| formula | system | method | remark | transition-state energy ETS referenced to the isolated neutral passivated dangling bond and NH₃(g) [eV] |
|---|---|---|---|---|
| O_3≡Si• defect near the interface of SiO₂ on the polar faces of 4H-SiC | 4.6 Å into the amorphous SiO2 from interface 1, the Si face, (0001), of 4H-SiC against SiO2, total charge 0, reaction: Si-H + NH3 → Si-NH2 + H2 | HISS | one path at one site in one model; an end point may not be fully relaxed; more than one step, with one saddle converged; not checked against measurements | 2.23 |